| Compound | Symmetry | Case | Method | Remark | Result |
|---|---|---|---|---|---|
| α-N4Si3 | - | - | DFT-PBEsol | doubtful | hole mass (harmonic mean over directions) 1.373 m_e |
| LaZrNO2 | I212121 | on the lattice of LaTiNO2 | DFT-PBEsol | doubtful | hole mass (harmonic mean over directions) 1.045 m_e |
| HfGe2Si3N8 | C2 | - | rSCAN | doubtful | hole mass (harmonic mean over directions) 1.595 m_e |
| BiSb5Te9 | - | sheet, +1% uniaxial strain along a shortest lattice vector | WC | - | hole mass (harmonic mean over directions) 0.722 m_e |
| LaLuAl2O6 | I-42m | at 1.5 GPa | PBE+D3(BJ) | - | hole mass (harmonic mean over directions) 1.101 m_e |
| AlB3N3P | Pmm2, No. 25 | - | PBE+D3(BJ) | - | hole mass (harmonic mean over directions) 0.792 m_e |
| ordered Sn0.5Ge0.5N | Ima2, No. 46 | (010) in-plane biaxial strain of -1.5% | DFT-PBE | - | hole mass (harmonic mean over directions) 0.610 m_e; energy relative to the unstrained cell 4.912 meV/atom; mean in-plane stress, positive in tension -3.596 GPa |
| ordered In0.75Ga0.25Te0.5Se0.5 | P3m1, No. 156 | (0001) in-plane biaxial strain of -1% | PBE+D3(BJ) | - | hole mass (harmonic mean over directions) 0.132 m_e; energy relative to the unstrained cell 1.558 meV/atom; mean in-plane stress, positive in tension -0.771 GPa |
| ordered BaZr0.5Ti0.5O3 | Amm2, No. 38 | +3% biaxial strain in (001), no Poisson relaxation | DFT-PBE | - | hole mass (harmonic mean over directions) 1.345 m_e; energy relative to the unstrained cell 24.49 meV/atom; mean in-plane stress, positive in tension 8.265 GPa |
| ordered Ga0.25Al0.75N | Pm, No. 6 | (010) in-plane biaxial strain of -2% | PBE+D4 | - | hole mass (harmonic mean over directions) 0.672 m_e |
| CdPbTe2 | P3m1 | - | DFT-PBEsol | doubtful | hole mass (harmonic mean over directions) 0.451 m_e |
| BrClH4MnO2 | Cm, No. 8 | +0.5% axial strain in the [010] direction | DFT-r2SCAN | doubtful | hole mass (harmonic mean over directions) 1.858 m_e |
| BiCdClO2 | P2_1/m, No. 11 | under uniaxial strain of +1% in the [001] direction, other dimensions fixed | PBE+D3 | doubtful | hole mass (harmonic mean over directions) 1.500 m_e |
| Br2CdH2K2 | P4/mmm, No. 123 | - | PBE+D3 | - | hole mass (harmonic mean over directions) 0.501 m_e |
| Al2Se3 | R-3c, No. 167 | constrained to the Al2S3 lattice | DFT-PBE | - | hole mass (harmonic mean over directions) 0.453 m_e |
| CO4Si | Cmmm, No. 65 | - | mBJ | - | hole mass (harmonic mean over directions) 1.918 m_e |
| Mg2O3Zn | I4/mmm, No. 139 | +1.6% biaxial strain in (001), no Poisson relaxation | optB88-vdW | - | hole mass (harmonic mean over directions) 0.929 m_e; energy relative to the unstrained cell 5.602 meV/atom; mean in-plane stress, positive in tension 5.504 GPa |
| IInNaP | R3m, No. 160 | - | optB88-vdW | - | hole mass (harmonic mean over directions) 0.326 m_e |
| ordered Sn0.25Si0.75O2 | C2/m, No. 12 | (010) in-plane biaxial strain of -3% | DFT-r2SCAN | - | hole mass (harmonic mean over directions) 1.273 m_e; mean in-plane stress, positive in tension -17.20 GPa |
| Na2SnMoO6 | R-3 | - | DFT-PBE | - | hole mass (harmonic mean over directions) 3.128 m_e |
| ordered AlAs0.75Sb0.25 | Cm, No. 8 | (010) in-plane biaxial strain of -0.5% | DFT-PBEsol | - | hole mass (harmonic mean over directions) 0.212 m_e |
| ordered Mg0.2Cd0.2Zn0.6O | R3m, No. 160 | - | DFT (LDA) | - | hole mass (harmonic mean over directions) 0.463 m_e |
| ordered Na0.5Li0.5NbO3 | R3, No. 146 | (0001) in-plane biaxial strain of +1% | DFT-r2SCAN | - | hole mass (harmonic mean over directions) 2.631 m_e |
| Zn4SeS3 | P-43m | - | SCAN | - | hole mass (harmonic mean over directions) 0.361 m_e |
| Bi2LaO6Sc | R3, No. 146 | - | r2SCAN+rVV10 | doubtful | hole mass (harmonic mean over directions) 2.381 m_e |
| CsO6S2 | R-3m, No. 166 | - | DFT (LDA) | - | hole mass (harmonic mean over directions) 0.838 m_e |
| O6SnSr2Ti | Pmm2, No. 25 | at 5 gigapascals | r2SCAN+D3(BJ)-ATM | doubtful | hole mass (harmonic mean over directions) 1.122 m_e |
| HfTiSi2O8 | Pmmm | -4.5% biaxial strain in the (010) plane | DFT-PBEsol | - | hole mass (harmonic mean over directions) 2.072 m_e; energy relative to the unstrained cell 92.06 meV/atom; mean in-plane stress, positive in tension -36.49 GPa |
| ordered MoS1.5Se0.25Te0.25 | Pm, No. 6 | at 2 gigapascals | GLLB-SC | - | hole mass (harmonic mean over directions) 0.772 m_e |
| Al2B2BaO7 | R32, No. 155 | - | DFT (LDA) | doubtful | hole mass (harmonic mean over directions) 4.367 m_e |
| GaSeTeTl | Fmmm, No. 69 | - | PW91 | - | hole mass (harmonic mean over directions) 0.376 m_e |
| ordered BeSn0.5Si0.5N2 | Aem2, No. 39 | - | DFT (LDA) | - | hole mass (harmonic mean over directions) 0.922 m_e; energy relative to the I-4 order 48.83 meV/atom |